{"formula": "CsLiYBr5", "sg": "C2/c", "xc": "r2SCAN+rVV10", "energy of formation [eV per atom]": -2.01}
{"formula": "Rb2KErCl6", "sg": "No. 14", "xc": "r2SCAN+rVV10", "energy of formation [eV per atom]": -2.52}
{"formula": "RbK2PuI8", "sg": "No. 2", "xc": "r2SCAN+U", "energy of formation [eV per atom]": -1.32}
{"formula": "Na2MnAlS4", "sg": "No. 82", "xc": "r2SCAN meta-GGA", "energy of formation [eV per atom]": -1.22}